Computed values

According to DFT (r2SCAN), Sr3Mg4Ge4 (Immm) has an elastic constant (C11) of 98.8 GPa, an elastic constant (C12) of 35.2 GPa, an elastic constant (C13) of 16.0 GPa, an elastic constant (C22) of 83.1 GPa, an elastic constant (C23) of 16.9 GPa and an elastic constant (C33) of 119 GPa.

At the r2SCAN+U level, CaMn2(P2O7)2 (P1) shows an elastic constant (C45) of 0.4 GPa, an elastic constant (C46) of 2.2 GPa and an elastic constant (C56) of -6.2 GPa.